DFT results

compound	symmetry	functional	volume [Å³/atom]
UEu2O5	C2/c, #15	r2SCAN meta-GGA	15.5